Simulation summary

* a 3-layer stack of WSi2N4 in AbBcBbA BaAcAaB AbBcBbA stacking, sites lettered from the bottom, anions in capitals: HSE06 on r2SCAN+rVV10 geometries (remark: not checked against measurements) VB edge position at Γ relative to E_vac on the upper side -5.491 eV, contribution of layer 1 from the bottom to the valence band maximum 22 %, contribution of layer 2 from the bottom to the valence band maximum 56 %, contribution of layer 3 from the bottom to the valence band maximum 22 %, E_CBM(K) − E_vac (top side) -2.826 eV, fraction of the CBM state localized on layer 1 from the bottom 11 %